Simulation summary

PdNi6 in I4/mmm, Au substituting for Pd, 1 in 5 by r2SCAN+rVV10 -> density of states N(E) averaged over approximately E_F ± 0.4 eV 1.182 states/eV per atom, spin polarization ratio near the Fermi energy -73.77 %, total spin moment m_s of the cell 23.83 μ_B, maximum atom-resolved spin moment 0.842 μ_B
tetragonal TiMo₂Ga₂ in P4/mbm, no. 127 by PBEsol -> density of states N(E) averaged over approximately E_F ± 0.2 eV 0.402 states/eV per atom, VRH shear modulus G 110.1 GPa, aggregate Young's modulus Y (VRH) 277.3 GPa, single-crystal elastic constant C11 305.9 GPa, single-crystal elastic constant C12 138.5 GPa, single-crystal elastic constant C13 129.6 GPa
Sr2CaMgCu4P4 in C2/m by r²SCAN -> mean bond length at the Ca site for 12-fold coordination 2.963 Å, mean bond length at the Mg site for 12-fold coordination 2.932 Å
(010) monoclinic CoCrP₂ surface in P2₁/m, no. 11, 7.7 Å thick film by PBEsol -> total magnetic moment per atom 0.23 μ_B/atom
ZrCuAl in P-6m2, (11-20) surface, 6.3 Å film by PBEsol -> work function φ 4.23 eV
cubic Ti₆PtSn in Pm3̄, no. 200, neutral platinum monovacancy (V_Pt), calculated in a cell of 32 atoms by PBEsol -> density of states N(E) averaged over approximately E_F ± 0.4 eV 1.227 states/eV per atom
tetragonal WMo₅Al₂ in P4̄m2, no. 115, neutral molybdenum-on-aluminum antisite defect (Mo_Al), calculated in a cell of 32 atoms by MS0 -> density of states N(E) averaged over approximately E_F ± 0.4 eV 0.505 states/eV per atom
Mg2Zr2Zn in I4/mmm, (001) surface, 10.3 Å film by HSE06 -> work function φ 2.84 eV
hexagonal Ta₄V₃ in P6/mmm, no. 191 by PBEsol -> density of states N(E) averaged over approximately E_F ± 0.4 eV 1.029 states/eV per atom
(010) monoclinic Tb₂Mo₃Si₄ surface in P2₁/c, no. 14, 3.4 Å thick film by r²SCAN -> density of states N(E) averaged over approximately E_F ± 0.2 eV 0.679 states/eV per atom, spin polarization ratio near the Fermi energy -28.04 %, maximum atom-resolved spin moment 5.971 μ_B
tetragonal SrAuZn₃ in I4mm, no. 107 by HSE06 -> computed band gap 0.00 eV
orthorhombic Sr₂Au₃AgGa₄ in C222, no. 21 by PBEsol -> density of states N(E) averaged over approximately E_F ± 0.4 eV 0.450 states/eV per atom
monoclinic Ti₅Nb₅Si₆ in Cm, no. 8 by LDA -> density of states N(E) averaged over approximately E_F ± 0.4 eV 0.809 states/eV per atom
Cr in Pm-3n, Mn substituting for Cr (14-fold site), 1 in 32 by HSE06 -> density of states N(E) averaged over approximately E_F ± 0.4 eV 0.407 states/eV per atom
(010) orthorhombic Ag₂Te₃ surface in Immm, no. 71, 8.7 Å thick film by HSE06 (remark: doubtful: it includes the strain energy of another functional's geometry) -> surface energy σ 0.37 J/m^2
rhombohedral TaCo₂Ni in R3̄m, no. 166 by PBEsol -> density of states N(E) averaged over approximately E_F ± 0.4 eV 0.841 states/eV per atom, VRH shear modulus G 127.8 GPa, aggregate Young's modulus Y (VRH) 330.6 GPa, single-crystal elastic constant C11 445.5 GPa, single-crystal elastic constant C12 184.4 GPa, single-crystal elastic constant C13 163.4 GPa